AgAu14Sn (P4/mmm) by r2SCAN => Au–Au nearest-neighbor distance 2.90 Å, Ag–Au nearest-neighbor distance 2.93 Å, Au–Sn nearest-neighbor distance 2.93 Å
Ag5GaZn6 (#71) by r2SCAN => Zn–Ga nearest-neighbor distance 2.72 Å, Ag–Zn nearest-neighbor distance 2.74 Å
Cl6Na2Po (#58) by r2SCAN+rVV10 => Po–Cl nearest-neighbor distance 2.61 Å, Na–Cl nearest-neighbor distance 2.75 Å
FeMn5V6 (#71) by r2SCAN => V–Fe nearest-neighbor distance 2.57 Å, V–Mn nearest-neighbor distance 2.58 Å